Computed values

rutile SnO2 (P42/mnm) (-3% biaxial strain in the (110) plane) was studied in PET-OMat-S+D3(BJ) (machine-learned potential), where its energy relative to the unstrained cell equals 37.12 meV/atom and its mean in-plane stress, positive in tension equals -17.09 GPa.
Within mBEEF, GaAl2P2As (I-4m2) (+4.5% isotropic strain within the (001) plane) is found to have an energy relative to the unstrained cell of 35.05 meV/atom and a mean in-plane stress, positive in tension of 5.548 GPa.